At the r2SCAN+rVV10, harmonic level, cubic lutetium cadmium selenide Lu2CdSe4 (No. 227) shows a lowest optical phonon at Γ (negative if imaginary) by r2SCAN of 43 cm⁻¹, a highest phonon at Γ without the LO shift by r2SCAN of 215 cm⁻¹, a lowest phonon among the waves that double the cell (negative if imaginary) by r2SCAN of 29 cm⁻¹, a most imaginary phonon (negative, or 0 if there is none) by r2SCAN of 0 cm⁻¹, a top of the phonon spectrum by r2SCAN of 223 cm⁻¹ and a mean phonon frequency by r2SCAN of 126 cm⁻¹.
At the DFT-r2SCAN level, a (3 3 1)-oriented cubic actinium indium telluride Ac2InTe surface (No. 225) shows a surface energy of 0.49 J/m².
When InSe (hexagonal) is measured, the band gap is 1.32 eV (30 K). When InSe (rhombohedral, R3m) is measured, the smallest direct gap is 1.35 eV. At the DFT-HSE06 level, InSe (Pnnm) shows a theoretical least direct gap of 2.01 eV and a theoretical band gap with spin-orbit coupling of 1.58 eV.
According to DFT-r2SCAN, alpha-zinc metaphosphate has a depth of the self-trapped hole's level of 2.40 eV and a hole self-trapping energy of 0.80 eV.
At the DFT-HSE06 level, ZnAs2O4 (P21/c) shows a theoretical band gap of 4.84 eV.
According to DFT-r2SCAN, SrMg9Cu3 (C2/m) has a bulk modulus of 46 GPa.
At the DFT-r2SCAN level, a (3 1 1)-oriented C15 HfW2 surface (No. 227) shows a surface energy of 3.23 J/m².
According to r2SCANh, monoclinic Ba8Bi8Ca7La8O48Zn (No. 12) has a magnetic moment of 0.00 μB per atom.